DFT results

| Compound | Symmetry | Functional | Mean interband ε2 from 800 to 2500 nm |
|---|---|---|---|
| I2 P1 Pa2 | P-3m1, No. 164 | r²SCAN+rVV10 | 12 |